Calculated properties

Crystal & Symmetry & System & Functional & ⟨dNN⟩ [Å] & Slab thickness between the outermost nuclei [Å] & Shortest interatomic distance [Å] \\
\hline
(100)-oriented orthorhombic MoPt2 surface & Immm, #71 & 6.9 Å thin film & r2SCAN & 2.628 & 5.352 & 2.535 \\